[GGA-PBE] InAlO3 (space group Cc), +1.5% uniaxial strain along [010]: volume = 16 Å³/atom
[MACE-MPA-0 (machine-learned potential)] Li2BiSbO6 (space group R3, no. 146) (remark: without LO-TO splitting): highest zone-center phonon = 579 cm-1
[GGA-PBEsol] Ni6As2P (space group P-6, no. 174): lattice constant a = 5.946 Å, lattice constant c = 3.441 Å, density = 8.401 g/cm³, mean distance to the nearest neighbour = 2.270 Å, shortest distance from Ni to its first shell of neighbours = 2.189 Å, longest distance from Ni to its first shell of neighbours = 2.882 Å
[GGA-PBEsol] caesium graphite (space group P6/mmm, no. 191): density = 3.002 g/cm³, mean distance to the nearest neighbour = 1.638 Å, lattice constant a = 4.958 Å, lattice constant c = 5.950 Å, mean distance from the Cs site to its 12 nearest neighbours = 3.301 Å
[GGA-PBE] GeHfO3 (space group Pm-3m): volume = 14 Å³/atom
[GGA-PBEsol] GeSi2N4 (space group Pm), +1% biaxial strain in the (100) plane, other dimensions held: electron effective mass = 0.39 m_e
[GGA-PBEsol] BaMgSn2O6 (space group P4/mmm, no. 123) (remark: doubtful): hole mass (harmonic mean over directions) = 1.518 m_e
[PW91] NaLiGa2Te4 (space group P-42c, no. 112) (remark: doubtful: it includes the strain energy of another functional's geometry): energy relative to the I-4 order = 16.95 meV/atom
[LDA] Ti2PtNiSi4 (space group Pm, no. 6): volume = 14 Å³/atom
[PW91] V9Zr (space group P-6m2, no. 187): density of states within about 0.2 eV of the Fermi level = 1.772 states/eV per atom
[GGA-PBE] SnSiC2 (space group P-4m2, no. 115), +1.6% (001) biaxial strain: volume = 13 Å³/atom
[GGA-PBEsol] Sc3Ga2N5 (space group I4/mmm, no. 139) (remark: doubtful: the gap is so narrow that the bands may be crossed or inverted): theoretical smallest direct gap = 0.124 eV